Compound  Space group  Method  Result
rhombohedral Ba3LaInS6  R-3c  r2SCAN+rVV10  Vzz(S) 5.38 ×10²¹ V/m²; S-site field-gradient asymmetry parameter 0.23; magnitude of the S quadrupole coupling constant 9.02 MHz; highest S NQR frequency 4.55 MHz
Ti2Ta3Ge3  P63/mcm  r²SCAN  Vzz(Ti) -2.70 ×10²¹ V/m²; Ti-site field-gradient asymmetry parameter 0.00; magnitude of the Ti quadrupole coupling constant 16.1 MHz; highest Ti NQR frequency 3.46 MHz; Vzz(Ta) 3.73 ×10²¹ V/m²; Ta-site field-gradient asymmetry parameter 0.45